First-principles data

RPBE on r2SCAN geometries predicts that an added Hf atom in a-Cu50Ta50 (inserted into the largest voids, then relaxed, average over sites) (remark: the same calculation in r2SCAN missed its lab check; a learned potential made the glass; some hops end in hardly any well; single hops understate the barrier to diffusion) has an E_m of the easiest single hop of 1.27 eV.
PBEsol on r2SCAN geometries predicts that an extra Sb atom in amorphous W2C (relaxed from the largest voids, mean over sites) (remark: the same calculation in r2SCAN missed its lab check; a learned potential made the glass; other atoms move most in some hops; single hops understate the barrier to diffusion) has an E_m of the easiest single hop of 2.43 eV.
r2SCAN meta-GGA gives an extra W atom in amorphous Cu50Zr50 (relaxed from the largest voids, mean over sites) (remark: this method missed its lab check; a learned potential made the glass; other atoms move most in some hops; single hops understate the barrier to diffusion) an E_m of the easiest single hop of 0.91 eV.
PBEsol on r2SCAN geometries gives an extra Pt atom in amorphous Ta50N32O18 (relaxed from the largest voids, mean over sites) (remark: the same calculation in r2SCAN missed its lab check; a learned potential made the glass; other atoms move most in some hops; the glass settled further at some sites; single hops understate the barrier to diffusion) an E_m of the easiest single hop of 1.85 eV and an E_sol at the saddle point of the easiest hop, referenced to bulk Pt of 2.02 eV.
r2SCAN meta-GGA predicts that an added Pd atom in a-Ru72B28 (inserted into the largest voids, then relaxed, average over sites) (remark: this method missed its lab check; a learned potential made the glass; single hops understate the barrier to diffusion) has an E_m of the easiest single hop of 1.84 eV.
RPBE on r2SCAN geometries gives an extra Re atom in amorphous Ti38B25N37 (relaxed from the largest voids, mean over sites) (remark: the same calculation in r2SCAN missed its lab check; a learned potential made the glass; other atoms move most in some hops; single hops understate the barrier to diffusion) an E_m of the easiest single hop of 1.90 eV and an E_sol at the saddle point of the easiest hop, referenced to bulk Re of 2.97 eV.
PBEsol on r2SCAN geometries predicts that an added Li atom in a-Ni55W45 (inserted into the largest voids, then relaxed, average over sites) (remark: the same calculation in r2SCAN missed its lab check; a learned potential made the glass; other atoms move most in some hops; some hops end in hardly any well; single hops understate the barrier to diffusion) has an E_m of the easiest single hop of 1.68 eV.
PBEsol on r2SCAN geometries gives an added Y atom in a-W39Si23N38 (inserted into the largest voids, then relaxed, average over sites) (remark: the same calculation in r2SCAN missed its lab check; a learned potential made the glass; a lower path may be missing; the glass settled further at some sites; single hops understate the barrier to diffusion) an E_m of the easiest single hop of 2.56 eV.
PBEsol on r2SCAN geometries gives an added Sb atom in a-Ni50Ta50 (inserted into the largest voids, then relaxed, average over sites) (remark: the same calculation in r2SCAN missed its lab check; a learned potential made the glass; other atoms move most in some hops; single hops understate the barrier to diffusion) an E_m of the easiest single hop of 1.93 eV.
r2SCAN meta-GGA predicts that an added Ag atom in a-Ni55W45 (inserted into the largest voids, then relaxed, average over sites) (remark: this method missed its lab check; a learned potential made the glass; other atoms move most in some hops; single hops understate the barrier to diffusion) has an E_m of the easiest single hop of 1.74 eV.
RPBE on r2SCAN geometries predicts that an added Mg atom in a-Cu50Zr50 (inserted into the largest voids, then relaxed, average over sites) (remark: the same calculation in r2SCAN missed its lab check; a learned potential made the glass; single hops understate the barrier to diffusion) has an E_m of the easiest single hop of 0.64 eV.
r2SCAN meta-GGA predicts that an added P atom in a-W64B20N16 (inserted into the largest voids, then relaxed, average over sites) (remark: this method missed its lab check; a learned potential made the glass; other atoms move most in some hops; single hops understate the barrier to diffusion) has an E_m of the easiest single hop of 1.75 eV and an E_sol at the saddle point of the easiest hop, referenced to bulk P of 1.65 eV.
PBEsol on r2SCAN geometries predicts that an added K atom in a-W39Si23N38 (inserted into the largest voids, then relaxed, average over sites) (remark: the same calculation in r2SCAN missed its lab check; a learned potential made the glass; other atoms move most in some hops; the glass settled further at some sites; single hops understate the barrier to diffusion) has an E_m of the easiest single hop of 2.74 eV and an E_sol at the saddle point of the easiest hop, referenced to bulk K of 3.20 eV.
RPBE on r2SCAN geometries gives an extra Pd atom in amorphous Ti42Si8N50 (relaxed from the largest voids, mean over sites) (remark: the same calculation in r2SCAN missed its lab check; a learned potential made the glass; the glass settled further at some sites; single hops understate the barrier to diffusion) an E_m of the easiest single hop of 1.41 eV.
RPBE on r2SCAN geometries predicts that an added K atom in a-Pd80Si20 (inserted into the largest voids, then relaxed, average over sites) (remark: the same calculation in r2SCAN missed its lab check; a learned potential made the glass; single hops understate the barrier to diffusion) has an E_m of the easiest single hop of 1.23 eV.
RPBE on r2SCAN geometries gives an added Be atom in a-Ru50Ta50 (inserted into the largest voids, then relaxed, average over sites) (remark: the same calculation in r2SCAN missed its lab check; a learned potential made the glass; single hops understate the barrier to diffusion) an E_m of the easiest single hop of 1.17 eV.